F1 Li1 in Pnma by r2SCAN → formation energy -3.08 eV per atom; vs measured: F1 Li1 (Fm-3m): formation enthalpy = -145.7 kcal/mol, or -3.159 eV/atom (298 K)
Cu1 Ge2 N3 in Cmc2₁ by r2SCAN → formation energy 0.00 eV per atom
Ag8 O27 Ru8 in Pm by r2SCAN → formation energy -0.73 eV per atom
As1 K1 Mg3 Te2 in P6₃/mmc by r2SCAN → formation energy -1.05 eV per atom
Ca3 O7 Sn2 in Cmc2₁ by HSE06 → formation energy -2.41 eV per atom
Cu3 Te4 V1 in P4̄2m by r2SCAN+rVV10 → formation energy -0.22 eV per atom
Ta2W2C3 in Pmc21 by r2SCAN → formation energy -0.26 eV per atom
Mg1 Se1 in P6₃/mmc by HSE06+D3 → formation energy -1.38 eV per atom; vs measured: Mg1 Se1 (phase not stated): formation enthalpy = -65.2 kcal/mol (298 K)
N8 Ti7 in P4/mmm by r2SCAN → formation energy -1.74 eV per atom
Li₂C₅O₅·2H₂O in C2/c by r2SCAN+rVV10 → formation energy -1.10 eV per atom
WSeS in P-6m2 by r2SCAN → formation energy -0.75 eV per atom
B5 Hf3 Pb1 in R3̄m by r2SCAN → formation energy -0.89 eV per atom
fcc Cd by r2SCAN → formation energy 0.03 eV per atom; vs measured: Cd (α): formation enthalpy = -0.14 kcal/mol (298 K, relative to gamma Cd)
Cs2 Mn1 Se2 in Pccm by r2SCAN+rVV10 → formation energy -1.25 eV per atom
B1 Cd15 Cu8 Hg1 In7 S32 in P1 by r2SCANh → formation energy -0.71 eV per atom
Ac3 Cu3 P4 in R3̄m by r2SCAN → formation energy -1.02 eV per atom